| compound | system | theory | remark | ΔE of ligand uptake [eV] |
|---|---|---|---|---|
| amorphous form of AlF3 | reaction Al* + F* + Hhfac(g) → Al(hfac)* + HF(g) at a top Al atom (originally bonded to 5 F), 1.39 nm² cell | HSE06-D3(BJ)//r²SCAN+rVV10 | not checked against measurements; one site of one small amorphous model | -0.31 |